Computed values

Q: What does DFT (LDA) give for Ge2 N4 Sn1 (Imma) (+2% (001) biaxial strain)?
A: The m$_{h}$* (harmonic average over directions) is 0.731 m₀.